{"formula": "Co2CuAl3", "sg": "Cmmm", "xc": "DFT-PBEsol", "ΔHf [eV atom⁻¹]": -0.48}
{"formula": "VFe3Se4", "sg": "P-43m", "xc": "vdW-DF-cx", "ΔHf [eV atom⁻¹]": -0.25}
{"formula": "BaPt4Mg", "sg": "F-43m", "xc": "MS-PBEl", "ΔHf [eV atom⁻¹]": -0.58}
{"formula": "Cs2SrMgBi2", "sg": "P-4m2", "xc": "PBEsol+D3", "ΔHf [eV atom⁻¹]": -0.63}